Simulation summary

r2SCAN run on reduced-density amorphous InGaZnO₄ (ρ = 5.53 g cm⁻³), O atom (bonded to 2 In and 1 Ga at 1.91 to 2.06 Å), defect-free, quenched sample 2 (remark: such values missed their lab check; a learned potential made the glass) finished: ¹⁷O quadrupole coupling constant (C_Q) = 5.40 MHz, quadrupole asymmetry parameter η = 0.35